DFT results

At the PET-MAD-S 1.6 (machine-learned potential) level, SnGe₂Si₄C₃ (space group Cm, No. 8) (remark: doubtful: the cell and its end members may not have kept one structure) shows an excess enthalpy over a mechanical mixture of Cm Sn₃Si₄C₃ and Cm Ge₃Si₄C₃ of 19.88 meV atom⁻¹.

At the PET-MAD-S 1.6 (machine-learned potential) level, Sn₂GeSi₄C₃ (space group Cm, No. 8) (remark: doubtful: the cell and its end members may not have kept one structure) shows an excess enthalpy over a mechanical mixture of Cm Sn₃Si₄C₃ and Cm Ge₃Si₄C₃ of 14.51 meV atom⁻¹.